First-principles data

At the rev-vdW-DF2 level, CH$_{3}$CH$_{2}$C* → CH$_{3}$CHC* + H* on Mo(110) shows a C-H bond length in the transition state (breaking bond) of 1.58 Å, a magnitude of the TS imaginary frequency with the slab atoms held fixed of 905 cm^-1, a total net Bader charge of the adsorbed species in the TS geometry of -1.05 e and an E$_{ZPE}$(TS) − E$_{ZPE}$(IS) of -0.15 eV.
According to r2SCAN meta-GGA, an In atom (bonded to 5 O at 2.07 to 2.20 Å) in a-InGaZnO$_{4}$ at a low density of 5.24 g/cm³ (pristine structure from quench run 7) (remark: such values missed their lab check, which had only other elements; a learned potential made the glass) has a ¹¹⁵In quadrupolar coupling constant C_Q of -86 MHz and a quadrupolar asymmetry parameter η$_{Q}$ of 0.88.
According to rev-vdW-DF2//r²SCAN+rVV10, the reaction 2 N(surface) + 3 H2O(g) → 3 O(surface) + 2 NH3(g) on rearranged form of bare β-Si3N4(0001), after replacing 2 N by 3 O at 2.0 places per nm² (surface unit cell of 1.50 nm²) (remark: not checked against measurements; a rebuilt layer, which a real surface needn't reach; its edge-sharing tetrahedra may be unusually reactive) has a mean reaction energy between zero coverage and this coverage of -5.24 eV and an incremental reaction energy, averaged from 1.3 per nm² up to this coverage of -6.29 eV.
According to LAK on r²SCAN geometries, an O atom (bonded to 4 In; 3.38 Å from the defect) at an O vacancy (charge 0; the missing O was bonded to 3 In; nearest metals In at 1.7 Å, In at 2.1 Å, In at 2.3 Å, In at 3.3 Å and In at 4.0 Å) in amorphous In2O3 (remark: such values missed their lab check; a learned potential made the glass; the structure isn't a minimum in HSE06; it may ionize in a larger cell) has a NQCC C_Q for ¹⁷O of 2.05 MHz.
According to one-shot HSE06 on r²SCAN+rVV10 orbitals and geometries, a freestanding (112)-oriented tetragonal HfO$_{2}$ (P42/nmc) thin film with a thickness of 8 cation layers (Miller indices refer to a 3.6 × 3.6 × 5.2 Å cell, 3 O per 36 Å² cell on each surface replaced by 2 F each) (remark: not checked against measurements; the film left that phase as it relaxed, and what it became depends on the search) has a slab excess energy over the bulk crystal and isolated HF and H$_{2}$O at 0 K, divided by the combined area of both faces of -1.220 J/m², an E$_{form}$ referenced to monoclinic P21/c bulk and free molecular HF and H$_{2}$O at 0 K of -190.6 meV per cation and a total-energy change per oxygen atom of the bare film replaced by 2 F, with uptake of HF and release of H$_{2}$O (exothermic if negative) of -2.204 eV.
At the transition-state theory on rev-vdW-DF2//r²SCAN+rVV10 level, the reaction [C2H5O]* + Mo(NtBu)2(NMe2)2 → NMe2* + [C2H5O]Mo(NtBu)2(NMe2) (Mo(NtBu)2(NMe2)2 = bis(tert-butylimido)bis(dimethylamido)molybdenum) at a full inhibitor layer of ethanol (bound by EtOH + OH* → C2H5O* + H2O; 5.4 per nm²), less one molecule per cell, on non-crystalline Al$_{2}$O$_{3}$ with 7.2 surface OH groups per square nanometer (lateral cell area 1.11 nm², under 10 Pa of gas) (remark: not checked against measurements; crowded by its periodic images; from a constrained structure, not a true saddle; in the adsorbed product the ligand only bridges to the surface; one patch of a glass that a learned potential made; the constraint may raise the top; the slab has a lower form; with estimated vibrations) shows a lg(r$_{net}$ / s⁻¹) per site, competing pathways excluded, T = 150 °C of -20.7, a lg(r$_{net}$ / s⁻¹) per site, competing pathways excluded, T = 250 °C of -18.2 and a lg(r$_{net}$ / s⁻¹) per site, competing pathways excluded, T = 350 °C of -16.5.
According to TASK, H interstitial near the amorphous Al$_{2}$O$_{3}$/amorphous InGaZnO$_{4}$ interface (amorphous Al$_{2}$O$_{3}$ layer, 5.2 Å away from interface 2, bonded to 1 oxygen when the charge is +1 and to 1 aluminum when it is -1) (remark: one site in one model; one charge is only metastable; the same calculation in HSE06 missed its lab check) has a +1/0 trap level above the valence band edge of amorphous InGaZnO$_{4}$ of 4.81 eV and a +1/-1 trap level above the valence band edge of amorphous InGaZnO$_{4}$ of 2.92 eV.
According to RPBE//PBE0-D3(BJ), the gas-phase reaction Sc(N(CH3)2)3 → ScH(N(CH3)2)2 + CH3NCH2 (remark: the same calculation in ωB97M-V missed its lab check on main-group barriers; the saddle lies below the separated products) has a single-step activation enthalpy at 298 K of 105.8 kJ/mol.